First-principles data

Calculations on NbMo3 (space group P4/mmm) with PBEsol yield an elastic stiffness constant C13 of 153.5 GPa, an elastic stiffness constant C33 of 460.4 GPa, an elastic stiffness constant C44 of 90.66 GPa, a polarization-averaged intraband plasma energy of 7.748 eV, an intraband plasma energy for polarisation parallel to the basal plane of 7.769 eV and a bare c-axis plasma frequency ω_p,c of 7.705 eV.